Calculated properties

bare Ru(0001) surface, ordered monolayer of the thiol C8H18S (R-SH → RS* + ½ H2, R = octyl), 4.54 molecules per square nanometre, with 2 in the computational cell by r2SCAN+rVV10 on rev-vdW-DF2 geometries (remark: this kind of calculation missed its lab check; such changes were mostly too negative) -> ΔΦ -1.63 eV
polar orthorhombic (Pca21) Hf0.5Zr0.5O2 with Sc on 6.25% of the cation sites and compensating vacancies on 1.56% of the O sites, biaxially strained (0%) (111) film, one Hf15Zr15Sc2O63 special quasi-random supercell, monodomain state, direction 1 the long axis and direction 3 the polar axis, with P measured from fluorite by DFT-r2SCAN (remark: not checked against measurements) -> e33 piezoelectric coefficient -1.10 C m⁻², e31 piezoelectric coefficient -1.54 C m⁻², e32 piezoelectric coefficient -1.48 C m⁻², e15 piezoelectric coefficient -0.24 C m⁻², e24 piezoelectric coefficient 0.67 C m⁻²
YSi (space group Cmcm, no. 63), 0.2 at.% Si-rich by r2SCAN + transition-state theory with r2SCAN vibrations (remark: this method missed its lab check on diffusion in compounds; a lower path may exist) -> activation energy for net-transport (not tracer) diffusion of Y along the b axis at 300 °C 2.11 eV, lg D of Y parallel to b at 100 °C, mass-transport diffusivity rather than tracer diffusivity, D in cm² s⁻¹ -33.2, lg D of Y parallel to b at 300 °C, mass-transport diffusivity rather than tracer diffusivity, D in cm² s⁻¹ -23.3, lg D of Y parallel to b at 400 °C, mass-transport diffusivity rather than tracer diffusivity, D in cm² s⁻¹ -20.5, frequency factor D_0 of the yttrium net-transport diffusivity (not the tracer value), b-axis direction 2e-05 cm²/s, V_a of D_Y parallel to the b-axis (net-transport diffusivity, not tracer) 1.18 atomic volumes
gaseous B(SiH3)3, name: tris(silyl)borane by ωB97M-V without VV10//ωB97X-D3(BJ) -> dipole moment 0.11 D
non-crystalline SiO2 carrying 4.1 OH per nm² of surface, C atom (in a molecule with no bond to the surface; bonded to 3 H and N; one of 6 alike) of intact adsorbed SiH(NMe2)3, adsorption density 0.69 nm⁻² by r2SCAN ΔSCF on r2SCAN+rVV10 geometries (remark: its lab check passed, but had no case like this; one small patch, and a learned potential made the glass; the surface is metastable, as it has a lower form) -> C 1s XPS peak position on a binding-energy scale zeroed at the adsorbate-free surface's vacuum level and calibrated with one measured line 291.09 eV
the reaction Ta(CH3)Cl* → TaCl* + CH3* on N-terminated ε-TaN(10-11) by optB88-vdW//rev-vdW-DF2 (remark: the same calculation in rev-vdW-DF2 missed its lab check) -> energy barrier for the surface reaction from the adsorbed initial state 0.60 eV
Si dangling bond with mixed back-bonding (two C, one N) near nitrided-SiO2-covered 4H-SiC(11-20), 0.6 Å into the 4H-SiC from interface 1, total charge 0, reaction: Si-H + NH3 → Si-NH2 + H2 by DFT-r2SCAN (remark: one path at one site in one model; only H's modes are counted, with one too many at the saddle; not checked against measurements) -> zero-point energy correction to the forward activation energy, with hydrogen -0.117 eV, zero-point correction to the forward migration or reaction barrier for ²H -0.083 eV, zero-point energy correction to the reverse barrier for hydrogen 0.058 eV, ΔE_ZPE,rev (D) 0.041 eV, reaction ZPE change, products minus reactants, with ¹H -0.175 eV, ΔZPE of reaction for D -0.124 eV
gaseous HfO(OH), name: hydroxooxohafnium by ωB97M-V without VV10//ωB97X-D3(BJ) -> dipole moment 3.49 D
N on O's site in amorphous In-Ga-Zn oxide (In:Ga:Zn = 1:1:2) by HISS (remark: a learned potential made the glass; not checked against measurements, and a related check on crystals missed; a single hole may be bound too weakly) -> standard deviation over sites of the effective correlation energy U 0.51 eV
ZrB2 (space group P6/mmm), W migration by the interstitial mechanism by DFT-r2SCAN (remark: not checked against measurements; may not be converged with the cell's size; a lower path may be missing) -> solution energy at the highest saddle point, relative to bulk W 14.96 eV
free pair of neutral argon and lutetium atoms, lowest electronic state found, relative to the separated-atom limit by scalar-relativistic CCSD(T) (remark: not checked against measurements; less sure, as one determinant describes the pair poorly) -> interatomic potential at 3 Å 0.254 eV, interatomic potential at 3.25 Å 0.142 eV, interatomic potential at 3.5 Å 0.079 eV
the gas-phase ion-pair formation e⁻ + Si(tBu)F2 → Si(tBu)F⁺ + F⁻ + e⁻ by ωB97M-V//ωB97X-D3(BJ) (remark: not checked against measurements) -> thermodynamic threshold energy at 0 K 9.76 eV